Formula; Symmetry; Functional; Remark; Heat of formation [eV atom⁻¹]
Ga3AlP3Sb; R3m, #160; GGA-PBEsol; -; -0.32
BaSr2Mg2In2; R-3m, #166; r2SCAN+SOC; doubtful: it includes the strain energy of another functional's geometry; -0.36
SrRhO6I; P312; HSE; -; -1.22
NiAsO4; I4_1md, #109; GGA-PBEsol; -; -1.08
LuPdAu3; Cm; r²SCAN; -; -0.68
NbPd; C2/m; HSE; doubtful: it includes the strain energy of another functional's geometry; -0.32
TaMo2N3; P-31m; GAM; doubtful: it includes the strain energy of another functional's geometry; 0.07
Ba3SrCd4Sb4Br4; Pm; GGA-PBEsol; -; -1.19